Computed values

Compound	Space group	Case	Functional	Result
Pd2GeSi	Pmma	(100) surface, 4.9 Å film	PET-OMat-S (machine-learned potential)	surface energy σ 0.5 J/m^2
BaCl2	-	(001) thin film, thickness ~9 Å, F replacing the outermost Cl atoms	optB88-vdW	ionisation energy 6.3 eV